Simulation summary

[HSE06, on r2SCAN+rVV10's cells] Pt2NiCs2Se4 (Fmmm): HSE06 gap's slope with pressure = -56.2 meV per GPa
[HSE06, on r2SCAN+rVV10's cells] NiCs2I4 (P4/mmm): HSE06 gap's slope with pressure = -216.8 meV per GPa
[HSE06, on r2SCAN's cells] AgRb2BrF8 (Immm): HSE06 gap's slope with pressure = -7.7 meV per GPa, slope of the HSE06 band gap with the logarithm of the volume = 0.19 eV
[HSE06, on r2SCAN's cells] Cs3OCl (Cmcm): HSE06 gap's slope with pressure = 143.1 meV per GPa
[HSE06, on r2SCAN's cells] Pb2Na2CsCl7 (I4/mmm): HSE06 gap's slope with pressure = -112.5 meV per GPa, slope of the HSE06 band gap with the logarithm of the volume = 2.07 eV
[HSE06, on r2SCAN's cells] Ag2ZnHfTe4 (P-42m): HSE06 gap's slope with pressure = -60.2 meV per GPa
[HSE06, on r2SCAN+rVV10's cells] IrAgRb2Br6 (Fm-3m): HSE06 gap's slope with pressure = 2.2 meV per GPa
[HSE06, on r2SCAN+rVV10's cells] Ba4K2S5 (P2/m): HSE06 gap's slope with pressure = -17.7 meV per GPa
[HSE06, on r2SCAN's cells] RbCsO (Pnma): HSE06 gap's slope with pressure = 384.8 meV per GPa
[HSE06, on r2SCAN's cells] Cs2HgCl4 (I4/mmm): HSE06 gap's slope with pressure = -251.9 meV per GPa
[HSE06, on r2SCAN's cells] Cs3AuCl2 (P4/mmm): HSE06 gap's slope with pressure = 28.7 meV per GPa
[HSE06, on r2SCAN+rVV10's cells] PdK2P2 (Cmcm): HSE06 gap's slope with pressure = -48.4 meV per GPa
[HSE06, on r2SCAN's cells] α-NaFeO2-type HfSrN2: HSE06 gap's slope with pressure = -10.4 meV per GPa, slope of the HSE06 band gap with the logarithm of the volume = 1.75 eV
[HSE06, on r2SCAN's cells] Pt2TlSe3 (P-3m1): HSE06 gap's slope with pressure = -377.7 meV per GPa
[HSE06, on r2SCAN's cells] Na3LaO3 (Pm-3m): HSE06 gap's slope with pressure = -16.1 meV per GPa, slope of the HSE06 band gap with the logarithm of the volume = 1.27 eV
[HSE06, on r2SCAN's cells] ordered K2Mg0.5Zn0.5Sn (C2/m): HSE06 gap's slope with pressure = -8.1 meV per GPa